rev-vdW-DF2 run on reaction MoH2Cp2* + H* → MoH2(Cp)* + CpH* on Mo(110) (remark: the saddle is only one stage's, and another may be higher; DFT didn't follow the whole path) finished: molybdenum-carbon distance in the activated complex (bond being broken) = 2.52 Å, C-H bond length in the transition state (forming bond) = 1.49 Å, absolute value of the transition-state imaginary frequency, frozen slab = 820 cm-1, net atomic Bader charges summed over the adsorbate in the transition state = -1.53 e